First-principles data

We ran DFT (r2SCAN) on IrW₂N [P-6m2] and found that its energy of formation is -0.35 eV per atom.
When L21 AlZrNi₂ is calculated with DFT (r2SCAN), the energy of formation is -0.61 eV per atom.
We ran DFT (r2SCAN) on PtCo₃ [P2₁/m] and found that its energy of formation is -0.02 eV per atom.
We ran r2SCAN+rVV10 on AgThNaPo₃ [Pnma] (without spin polarization) and found that its energy of formation is -0.77 eV per atom.